Calculated properties

gas-phase dissociative ionization e⁻ + BH(OtBu) → B(OtBu) + H⁺ + 2 e⁻ by ωB97M-V//ωB97X-D3(BJ) (remark: not checked against measurements) → thermochemical onset at 0 K 15.63 eV
dissociative electron capture by WS yielding W⁻ + S in the gas phase by CCSD(T)//ωB97X-D3(BJ) (remark: not checked against measurements; some of this molecule's thresholds have a large triples correction; includes a large, rough spin-orbit shift; a ground state's spin is unsure) → thermochemical onset at 0 K 4.05 eV
dissociative electron attachment to gas-phase Co(CO)2(NO)(PH3) producing Co(CO)2(PH3)⁻ and NO by r2SCAN-D4//ωB97X-D3(BJ) (remark: not checked against measurements; the double hybrid and the other functionals disagree) → thermochemical onset at 0 K 1.25 eV
dissociative attachment of a free electron to RhF5 (gas phase, products RhF4⁻ and F) by B2GP-PLYP-D3(BJ)//ωB97X-D3(BJ) (remark: not checked against measurements) → thermochemical onset at 0 K -3.36 eV
gas-phase dissociative electron attachment e⁻ + ZnEt(OiPr) → ZnEt + OiPr⁻ by B2GP-PLYP-D3(BJ)//ωB97X-D3(BJ) (remark: not checked against measurements) → thermochemical onset at 0 K 2.03 eV
gas-phase dissociative ionization e⁻ + TiF4(thf) → TiF3(thf)⁺ + F + 2 e⁻, thf: tetrahydrofuran by ωB97M-V//ωB97X-D3(BJ) (remark: not checked against measurements) → thermochemical onset at 0 K 12.07 eV
the gas-phase dissociative electron attachment e⁻ + SiHFI → SiHF⁻ + I by r2SCAN-D4//ωB97X-D3(BJ) (remark: not checked against measurements) → thermochemical onset at 0 K 1.31 eV
gas-phase dissociative ionization e⁻ + Hmmp → (CH3)2COH⁺ + CH2OMe + 2 e⁻, parent molecule: 1-methoxy-2-methyl-2-propanol by B2GP-PLYP-D3(BJ)//ωB97X-D3(BJ) (remark: this method's mean absolute error is over its lab check's limit) → thermochemical onset at 0 K 9.55 eV
the gas-phase dissociative electron attachment e⁻ + GeFCl3 → GeFCl2 + Cl⁻ by r2SCAN-D4//ωB97X-D3(BJ) (remark: not checked against measurements) → thermochemical onset at 0 K 0.20 eV
gas-phase dissociative electron attachment e⁻ + HfMeF3 → HfF3⁻ + CH3 by PBE0-D3(BJ)//ωB97X-D3(BJ) (remark: not checked against measurements) → thermochemical onset at 0 K 2.24 eV
the gas-phase ion-pair formation e⁻ + CuH(acac) → Cu(acac)⁺ + H⁻ + e⁻, acac: acetylacetonato by ωB97M-V//ωB97X-D3(BJ) (remark: not checked against measurements) → thermochemical onset at 0 K 8.84 eV
the gas-phase dissociative electron attachment e⁻ + GeOF2 → GeF2⁻ + O by PBE0-D3(BJ)//ωB97X-D3(BJ) (remark: not checked against measurements) → thermochemical onset at 0 K 1.99 eV